At the AM05 level, Cs2 Ge1 H6 O6 (space group No. 148) shows a direction-averaged optical dielectric constant of 2.819, a polarization-averaged long-wavelength refractive index of 1.679 and a signed birefringence (n_ε − n_ω) of 0.022.

At the r2SCAN level, Be1 Cd4 Te5 (space group No. 160) (+2% uniaxial strain along [0001], other dimensions held) (remark: doubtful) shows a direction-averaged optical dielectric constant of 7.454 and a polarization-averaged long-wavelength refractive index of 2.730.

At the r2SCAN+D3(BJ) level, TiO2(B) shows a direction-averaged optical dielectric constant of 5.533 and a polarization-averaged long-wavelength refractive index of 2.352. Experiment gives TiO2 (phase not stated) a refractive index of 2.9 (at 488 nm, 298 K). Experiment gives TiO2 (rutile, P42/mnm) an electronic permittivity of 7.37 (weighted mean over directions).

According to r2SCAN, Ag2 As1 O6 Ta1 (space group No. 2) has a direction-averaged optical dielectric constant of 3.992 and a polarization-averaged long-wavelength refractive index of 1.998.

According to LDA, C1 Mg1 N2 (space group No. 194) has a direction-averaged optical dielectric constant of 3.362, a polarization-averaged long-wavelength refractive index of 1.834 and a signed birefringence (n_ε − n_ω) of 0.542.

At the r2SCAN+D4 level, Al2 Ca1 Se2 Te2 (space group No. 30) (on the lattice of SrAl2Te2Se2) shows a direction-averaged optical dielectric constant of 5.746 and a polarization-averaged long-wavelength refractive index of 2.397.

At the PBEsol level, CsNaCdS2 (space group P3m1) (remark: doubtful) shows a direction-averaged optical dielectric constant of 4.880, an average lattice thermal conductivity at 300 K of 1.504 W m⁻¹ K⁻¹, an in-plane (⊥ c) lattice thermal conductivity at 300 K of 1.537 W m⁻¹ K⁻¹, a c-axis κ_lat at 300 K of 1.439 W m⁻¹ K⁻¹, a directionally averaged lattice thermal conductivity at 300 K without isotope scattering of 1.507 W m⁻¹ K⁻¹ and a polarization-averaged long-wavelength refractive index of 2.209.

At the LDA level, Br1 Cl2 Cs1 (space group No. 166) shows a direction-averaged optical dielectric constant of 3.371, a polarization-averaged long-wavelength refractive index of 1.836 and a signed birefringence (n_ε − n_ω) of 0.564.